Crystal & Space group & Case & experiment & Theory & Enthalpy of formation [eV/atom] \\
\hline
Mg$_4$BAsSe$_4$ & Pca2$_1$, no. 29 & no spin & - & r2SCAN+rVV10 & -1.06 \\
Mg$_3$N$_2$ & P6$_3$/mmc, no. 194 & - & Mg3N2 (Ia-3): formation enthalpy = -460.7 kJ/mol (298 K) & DFT-r2SCAN & -0.85 \\
FeIr & P4/mmm & no spin & - & DFT-r2SCAN & 0.30 \\
VCuSi2 & P21/m & - & - & DFT-r2SCAN & -0.04 \\
IrTiMnO$_6$ & Cmm2, no. 35 & - & - & r2SCAN+U & -2.04 \\
GaTa$_3$C$_2$ & P6$_3$/mmc, no. 194 & - & - & DFT-r2SCAN & -0.63 \\
Sc$_2$Sr$_2$O$_5$ & Cmcm, no. 63 & - & - & DFT-r2SCAN & -3.42 \\
CrTlTe$_2$ & Fd$\bar{3}$m, no. 227 & - & - & r2SCAN+rVV10 & -0.37 \\
Ni$_5$As$_4$ & P2$_1$/m, no. 11 & - & - & r2SCAN+rVV10 & -0.26 \\
Ga$_2$CdO$_2$ & C2/m, no. 12 & - & - & DFT-r2SCAN & -1.33 \\
La$_2$Te$_3$ & I$\bar{4}$2d, no. 122 & - & La2Te3 (I-43d): formation enthalpy = -187.5 kcal/mol, or -1.626 eV/atom (298 K) & r2SCAN+rVV10 & -1.87 \\
MgZrTe3 & C2/m & - & - & r2SCAN+rVV10 & -0.87 \\
ScSb$_3$S$_6$ & P2$_1$/m, no. 11 & - & - & DFT-r2SCAN & -0.75 \\
Y2Co2Se5 & P-4m2 & - & - & r2SCAN+rVV10 & -1.31 \\
Bi$_{6}$IrO$_{12}$ & R$\bar{3}$, no. 148 & - & - & DFT-r2SCAN & -1.14 \\
Cu2P2O7 & Cmcm & - & - & r2SCAN+rVV10 & -1.79 \\